SiO2(101) (α-cristobalite) with a surface hydroxyl density of 4.9 nm⁻² in the form of single silanols, etch step (*O)2SiF2 + HF(g) → (*O)SiF3 + *OH (HF breaking the Si-O back bond, with a neighbouring group of the surface as the proton's relay; once the site has reacted with 1 HF), 1.63 nm² slab cell
functional: r²SCAN+rVV10
remark: this method missed its lab check on barriers
activation energy Ea, referenced to the adsorbed state: 1.58 eV
transition state energy with respect to the separated reactants: 0.95 eV
reverse reaction barrier: 1.43 eV

Cl-passivated Si(001)-(2×1) with −1.5% biaxial in-plane strain, reaction GeH4(g) + Cl* → H* + GeH3Cl(g) (exchange with a surface group; the two bonds swap partners) at a surface Si atom, in-plane supercell area 2.29 nm²
functional: ωB97M-V//r²SCAN+rVV10
remark: not checked against measurements
Ea (relative to the adsorbed state): 1.76 eV
ETS relative to separated reactants: 1.59 eV
reverse barrier from the adsorbed products: 1.41 eV

chlorine-passivated germanium (110) surface, reaction P(SiH3)3(g) + Cl* → P(SiH3)2* + SiH3Cl(g) (exchange with a surface group; the two bonds swap partners) at a surface Ge atom, in-plane supercell area 1.36 nm²
functional: RPBE//r²SCAN+rVV10
remark: not checked against measurements; includes the strain of a crowded layer
Ea (relative to the adsorbed state): 3.47 eV
ETS relative to separated reactants: 3.65 eV
reverse barrier from the adsorbed products: 0.07 eV

a-Si3N4 slab terminated by NH2 (4.3 nm⁻²) and NH (4.3 nm⁻²), reaction HCOOH → O2CH* + H* (by O-H scission, opening one of the surface's Si-N bonds), in-plane cell area 1.16 nm²
functional: optB88-vdW//r²SCAN+rVV10
remark: r2SCAN+rVV10 missed its lab check on barriers; its edge-sharing tetrahedra may be unusually reactive; one patch of a glass that a learned potential made; the saddle may be that of another motion; the slab has a lower form
activation energy Ea referenced to the adsorbed state: 0.35 eV
ETS relative to the separated reactants: -0.66 eV
largest barrier from any local minimum along the path: 0.44 eV

a-HfO2 with 6.7 OH/nm², reaction O-H* + O-Hf(NMe2)3* → (O)2Hf(NMe2)2* + HNMe2 (later ligand exchange; following O-H* + Hf(NMe2)4 → O-Hf(NMe2)3* + HNMe2; the grafted Hf is bonded to one O and one OH of the surface), in-plane supercell area 1.19 nm²
functional: rev-vdW-DF2//r²SCAN+rVV10
remark: r2SCAN+rVV10 missed its lab check on barriers; one patch of a glass that a learned potential made
ΔE‡: 0.00 eV
reverse barrier from the adsorbed products: 0.72 eV
max(Ej − Ei) over all states i and later states j of the reaction path, including the desorbed state: 0.55 eV

a-Al2O3 with an areal fluorine density of 7.2×10¹⁴ cm⁻², ligand transfer F* + SiHCl(CH3)2 → H* + SiFCl(CH3)2, which hands H to a top Al atom (originally bonded to 2 O and 2 F), 1.11 nm² slab cell
functional: HSE06-D3(BJ)//r²SCAN+rVV10
remark: r2SCAN+rVV10 missed its lab check on barriers; one patch of a glass that a learned potential made; the barrier may be largely the molecule's release from another site; the surface is metastable, as it has a lower form
activation energy Ea, referenced to the adsorbed state: 1.22 eV
transition state energy with respect to the separated reactants: 0.26 eV
reverse barrier from the adsorbed products: 0.59 eV
largest cumulative energy rise from any state to a later one on the reaction and desorption pathway: 1.31 eV

(2×1) phase of Cl-capped Si(001), reaction BH3(g) + Cl* → BH2* + HCl(g) (exchange with a surface group; the two bonds swap partners) at a surface Ge atom next to Si, A_cell = 2.36 nm²
functional: rev-vdW-DF2//r²SCAN+rVV10
remark: not checked against measurements
forward barrier from the adsorbed state: 1.61 eV
TS energy relative to isolated reactants: 1.28 eV
reverse barrier from the adsorbed products: 1.39 eV
overall barrier Eb (biggest climb from any state to a downstream state, up to and including desorption): 1.61 eV

otherwise hydrogen-covered 4H-SiC(11-20), reaction H2O(g) → OH* + H* (dissociative adsorption; OH goes to the Si atom and H to the C atom) at two bonded surface atoms (bare Si and bare C), in-plane supercell area 1.07 nm²
functional: r²SCAN+rVV10
remark: this method missed its lab check on barriers
Ea (relative to the adsorbed state): 0.14 eV
ETS relative to separated reactants: -0.95 eV
Ea,rev: 3.07 eV

clean (111) facet of Cu, reaction SiMe3Cl → SiMe3* + Cl* (SiMe3Cl = chlorotrimethylsilane), in-plane cell area 0.88 nm²
functional: r²SCAN+rVV10
remark: this method missed its lab check on barriers
activation energy Ea referenced to the adsorbed state: 0.96 eV
ETS relative to the separated reactants: 0.39 eV